DFT results

ZnN2H4Te (P21), neutral H vacancy (site 3 of 4), 32-atom cell, from the pure elements
functional: PET-OMat-S (machine-learned potential)
energy of formation: 1.77 eV

Hf2WCr3 (R-3m), neutral vacancy on the Cr sublattice, supercell size: 24 atoms, reference: pure elements
functional: PBEsol
energy of formation: 3.64 eV

Sc7NiI12 (R-3), neutral antisite I on the Sc sublattice (6-fold site), supercell size: 40 atoms, reference: pure elements
functional: PBEsol
energy of formation: 1.98 eV

W3VS7Se (Pm), neutral antisite vanadium on the W sublattice (next to 4 S and 2 Se), supercell size: 24 atoms, reference: pure elements
functional: LDA
remark: doubtful: it includes the strain energy of another functional's geometry
energy of formation: -0.03 eV

ScSbSeTe2 (P1), neutral vacancy on the Sc sublattice (site 3 of 3), supercell size: 30 atoms, reference: pure elements
functional: vdW-DF-cx
remark: doubtful: it includes the strain energy of another functional's geometry
energy of formation: 4.69 eV

V5Ru6Si (Cmmm), neutral vacancy on the vanadium sublattice (next to 8 Ru and 6 V), supercell size: 36 atoms, reference: pure elements
functional: MACE-MPA-0 (machine-learned potential)
energy of formation: 1.45 eV

AgSn2TeSe3 (R-3m), neutral N at an interstitial site, supercell size: 28 atoms, reference: pure elements
functional: PET-MAD-S 1.6 (machine-learned potential)
energy of formation: 1.86 eV

Pt5Cu6 (P1), neutral B at an interstitial site, 33-site supercell, μ_Pt at the Pt-rich limit
functional: HSE06
remark: doubtful: it includes the strain energy of another functional's geometry
energy of formation: 0.01 eV

Cu6Zn5Ge (P2/m), neutral vacancy on the Cu sublattice (next to 4 Cu, 2 Ge and 6 Zn), supercell size: 24 atoms, reference: pure elements
functional: MACE-MPA-0 (machine-learned potential)
energy of formation: 0.35 eV

Sc3GaAl2N6 (Pm), neutral vacancy on the N sublattice (site 6 of 6), supercell size: 24 atoms, reference: pure elements
functional: SevenNet-l3i5 (machine-learned potential)
energy of formation: 3.32 eV

Sc2ZrCoCu2Al3 (Amm2), neutral vacancy on the Sc sublattice, supercell size: 36 atoms, reference: pure elements
functional: r²SCAN+rVV10
remark: doubtful: it includes the strain energy of another functional's geometry
energy of formation: 3.76 eV

TiCu2Ge (P4/mmm), neutral C at an interstitial site, supercell size: 32 atoms, reference: pure elements
functional: SevenNet-l3i5 (machine-learned potential)
energy of formation: 0.61 eV

Ru4Ir (R-3m), neutral N at an interstitial site, 35-site supercell, μ_Ru at the Ru-rich limit
functional: r²SCAN-L
remark: doubtful: it includes the strain energy of another functional's geometry
energy of formation: 0.73 eV

NiRhF6 (P312), neutral H at an interstitial site, supercell size: 24 atoms, reference: pure elements
functional: r²SCAN+rVV10
remark: doubtful: it includes the strain energy of another functional's geometry
energy of formation: -1.21 eV

MnCo4In (F-43m), neutral vacancy on the In sublattice, supercell size: 24 atoms, reference: pure elements
functional: rMS-RPBEl
remark: doubtful: it includes the strain energy of another functional's geometry
energy of formation: 2.74 eV

SnGe4SiN8 (I-4), neutral vacancy on the N sublattice (next to 2 Ge and 1 Si), supercell size: 28 atoms, reference: pure elements
functional: r2SCAN
energy of formation: 3.43 eV